Computed values

| crystal | theory | remark | nearest-neighbor Si-Si distance [Å] |
|---|---|---|---|
| the Σ9 (114)[1-10] symmetric tilt grain boundary in diamond-cubic Si | r²SCAN | a lower structure may exist; may depend on the cell's size | 2.31 |